Formula, Space group, System, Method, Remark, Result
tetragonal magnesium sulfide, P4/m, (101) face, r2SCAN meta-GGA, perhaps lowered by a distortion, surface energy 0.95 J/m²
Heusler Ni2ZnGe, -, C_i, r2SCAN meta-GGA, -, binding energy of one added C atom -2.45 eV; volume that one added C atom takes up 12.0 Å³; change of the cell's net moment with one C atom added 0.00 μB